- InGaZnO4 with an amorphous structure, O atom (bonded to 1 In, 1 Ga and 1 Zn at 1.84 to 2.06 Å), quenched, defect-free, sample ID 3: HSE06 on r²SCAN geometries (remark: such values missed their lab check; a learned potential made the glass) ¹⁷O quadrupolar coupling constant C_Q 5.29 MHz